{"compound": "elemental manganese", "space_group": "Cmcm", "method": "r²SCAN", "states at the Fermi level per eV per atom of its element (Mn 3d)": 0.52}
{"compound": "Au6ZnAl2", "space_group": "Fmmm", "method": "r²SCAN", "states at the Fermi level per eV per atom of its element (Au 5d)": 0.073, "states at the Fermi level per eV per atom of its element (Zn 3d)": 0.006, "states at the Fermi level per eV per atom of its element (Al 3p)": 0.30}
{"compound": "BaRh3Zn2", "space_group": "P6/mmm", "method": "r²SCAN", "states at the Fermi level per eV per atom of its element (Ba 5d)": 0.092, "states at the Fermi level per eV per atom of its element (Rh 4d)": 1.26, "states at the Fermi level per eV per atom of its element (Zn 3d)": 0.038}
{"compound": "SiTe4V4", "space_group": "Pbam", "method": "r²SCAN+rVV10", "states at the Fermi level per eV per atom of its element (V 3d)": 0.40, "states at the Fermi level per eV per atom of its element (Si 3p)": 0.005, "states at the Fermi level per eV per atom of its element (Te 5s)": 0.001, "states at the Fermi level per eV per atom of its element (Te 5p)": 0.27}